Calculated properties

At the PBEsol + transition-state theory with r2SCAN vibrations level, interstitial Re in Al6Re (space group Cmcm) (remark: the same calculation in r2SCAN missed its lab check on diffusion in compounds; a lower path may exist) shows a log10 Dd ∥ a (defect diffusivity in cm²/s, T = 300 °C) of -13.9.